Simulation summary

- GaAl₇N₈ in Cm, Mo replacing Al (MoAl), ordered-alloy cell, site 4b, N coordination number 4, mean interatomic distance to these N atoms 1.89 Å: r2SCAN (remark: this charge state isn't settled) distance from the Mo atom to its nearest neighbour, N (charge 0) 2.05 Å, displacement of the Mo atom from the lattice site (charge 0) 0.12 Å, distance from the Mo atom to its nearest neighbour, N (charge -1) 2.08 Å, displacement of the Mo atom from the lattice site (charge -1) 0.18 Å
- YAl₃N₄ in Cm, Mo replacing Y (MoY), alloy with ordered site occupancies: HSE06 distance from the Mo atom to its nearest neighbour, N (charge +3) 1.82 Å, displacement of the Mo atom from the lattice site (charge +3) 0.04 Å, distance from the Mo atom to its nearest neighbour, N (charge +2) 1.87 Å, displacement of the Mo atom from the lattice site (charge +2) 0.02 Å, distance from the Mo atom to its nearest neighbour, N (charge +1) 1.96 Å, displacement of the Mo atom from the lattice site (charge +1) 0.12 Å
- wurtzite AlN in P63mc, Mo on Al's site: DD-RSH-CAM distance from the Mo atom to its nearest neighbour, N (charge +3) 1.84 Å, displacement of the Mo atom from the lattice site (charge +3) 0.03 Å, distance from the Mo atom to its nearest neighbour, N (charge +2) 1.88 Å, displacement of the Mo atom from the lattice site (charge +2) 0.09 Å, distance from the Mo atom to its nearest neighbour, N (charge +1) 1.96 Å, displacement of the Mo atom from the lattice site (charge +1) 0.14 Å
- h-BN in P63/mmc, Mo on B's site: DD-RSH-CAM distance from the Mo atom to its nearest neighbour, N (charge -1) 1.96 Å, displacement of the Mo atom from the lattice site (charge -1) 1.38 Å, distance from the Mo atom to its nearest neighbour, N (charge -2) 2.02 Å, displacement of the Mo atom from the lattice site (charge -2) 1.44 Å
- w-InN, Mo in an interstitial position (Moᵢ): DD-RSH-CAM (remark: this charge state isn't settled) distance from the Mo atom to its nearest neighbour, N (charge +5) 1.88 Å
- ScAl7N8 in Cm, interstitial Mo, an ordered alloy: r2SCAN (remark: this charge state isn't settled) distance from the Mo atom to its nearest neighbour, N (charge +4) 1.81 Å